According to ωB97X-D3(BJ), the reactant complex of the gas-phase reaction HfCp2Cl2 + SiH3OSiOSiH3 → Hf(SiCl(OSiH3)2)Cp2Cl (singlet; second reactant: a molecular model of a twofold Si, which is a silylene; surface modeled: silica) has a ΔS with respect to the free reactants at 298 K and 1 bar of -183.8 J/(mol K) and a net charge of the first reactant fragment from Hirshfeld population analysis of 0.15 e. According to ωB97X-D3(BJ), the reactant complex of the gas-phase insertion TaBr5 + SiF2 → Ta(SiBrF2)Br4 (singlet) has a ΔS with respect to the free reactants at 298 K and 1 bar of -156.7 J/(mol K), a r(Ta–F) for the extra bond linking the two reactants of 2.18 Å, a Mayer bond order of the extra tantalum–fluorine bond connecting the two reactant fragments of 0.34 and a net charge of the first reactant fragment from Hirshfeld population analysis of 0.05 e. According to ωB97X-D3(BJ), the reactant complex of the gas-phase ligand exchange InF3 + SiH3N(CH3)2 → In(N(CH3)2)F2 + SiH3F (singlet) has a ΔS with respect to the free reactants at 298 K and 1 bar of -163.9 J/(mol K) and a net charge of the first reactant fragment from Hirshfeld population analysis of -0.34 e. At the ωB97X-D3(BJ) level, the reactant complex of the gas-phase oxidative addition Ru(dmbd)(CO)2 + NH3 → RuH(dmbd)(NH2)(CO)2 (singlet; dmbd: 2,3-dimethylbutadiene) shows a ΔS with respect to the free reactants at 298 K and 1 bar of -150.9 J/(mol K) and a net charge of the first reactant fragment from Hirshfeld population analysis of -0.21 e.